Al4Pt3Ru in #123
functional: HSE12s
lowest ω_opt(Γ) (< 0 if imaginary): -35.53 cm^-1